r2SCAN-D4//ωB97X-D3(BJ) gives the gas-phase protolysis TiBr4 + (CH3)3CNH2 → Ti((CH3)3CNH)Br3 + HBr (remark: the same calculation in ωB97M-V missed its lab check on activation energies; the saddle lies below the separated products) an activation enthalpy at 298 K (from separated reactants, singlet path) of 39.6 kJ/mol. PBE0-D3(BJ)//ωB97X-D3(BJ) gives the gas-phase protolysis Cu(acac)2 + N2H4 → Cu(NH2NH)(acac) + Hacac (Hacac: acetylacetone (enol), acac: acetylacetonate) (remark: the same calculation in ωB97M-V missed its lab check on activation energies; the saddle lies below the separated products) an activation enthalpy at 298 K (from separated reactants, doublet path) of 43.0 kJ/mol.